DFT results

With r²SCAN, we obtain for AuInSn₃ (space group Cc) (uniaxially strained by -1.5% along [001], zero transverse strain) a mean distance to the nearest neighbour of 2.861 Å, a shortest distance from Sn to its first shell of neighbours of 2.845 Å and a longest distance from Sn to its first shell of neighbours of 3.044 Å.

Calculations on cubic SrTiO₃ (space group Pm-3m) (with the lattice vectors of CaTiO₃) with r²SCAN yield a mean distance to the nearest neighbour of 2.086 Å and a mean distance from the Sr site to its 12 nearest neighbours of 2.724 Å.

Calculations on K₃Cl₂I (space group P-6m2) (with the lattice vectors of Tl₃Cl₂I) with GGA-PBE yield a mean distance to the nearest neighbour of 3.319 Å and a mean distance from the K site to its first shell of neighbours of 3.419 Å.

With rev-vdW-DF2, we obtain for PbZnSSe (space group P63mc) (on the lattice of PbCdSSe) a mean distance to the nearest neighbour of 2.603 Å and a mean distance from the Zn site to its 4 nearest neighbours of 2.500 Å.

With GGA-PBE, we obtain for HgMnTe2 (space group P-4m2) (+1.5% biaxial strain in the (001) plane, other dimensions held) a mean distance to the nearest neighbour of 2.781 Å, a shortest distance from Te to its first shell of neighbours of 2.741 Å and a longest distance from Te to its first shell of neighbours of 2.903 Å.

Calculations on InSbSeTe2 (space group Cm) (on the lattice of BiSbSeTe2) with PBE+D3(BJ) yield a mean distance to the nearest neighbour of 2.874 Å and a mean distance from the In site to its 6 nearest neighbours of 2.985 Å.

With GGA-PBE, we obtain for TiCo2Hg (space group Fm-3m) (on the lattice of TiCo2Sn) a mean distance to the nearest neighbour of 2.637 Å and a mean distance from the Hg site to its 8 nearest neighbours of 2.637 Å.

Calculations on HfTaSi (space group Amm2) (uniaxially strained by +3% along [010], zero transverse strain) with GGA-PBE yield a mean distance to the nearest neighbour of 2.804 Å, a shortest distance from Ta to its first shell of neighbours of 2.724 Å and a longest distance from Ta to its first shell of neighbours of 2.998 Å.

Calculations on Ba₂Zr₂Ge₃O₁₂ (space group R-3) (with the lattice vectors of Ba₂Zr₂Ti₃O₁₂) with GGA-PBEsol yield a mean distance to the nearest neighbour of 1.986 Å and a mean distance from the Ge site to its first shell of neighbours of 1.897 Å.

Calculations on an ultrathin sheet of Bi₃SbS₆ with GGA-PBEsol yield a mean distance to the nearest neighbour of 2.710 Å, a height between the outermost atoms of 6.574 Å, a lattice constant a of 3.954 Å, a lattice constant b of 6.872 Å and a mean distance from the S site to its first shell of neighbours of 2.819 Å.

Calculations on K₂BaGeO₄ (space group C2) (with the lattice vectors of K₂PbGeO₄) with GGA-PBEsol yield a mean distance to the nearest neighbour of 2.080 Å and a mean distance from the Ba site to its 4 nearest neighbours of 2.498 Å.

With GGA-PBE, we obtain for C14 Laves phase NbFe2 (space group P63/mmc) (+2% biaxial strain in the (0001) plane, other dimensions held) a mean distance to the nearest neighbour of 2.550 Å, a shortest distance from Nb to its first shell of neighbours of 2.809 Å and a longest distance from Nb to its first shell of neighbours of 2.981 Å.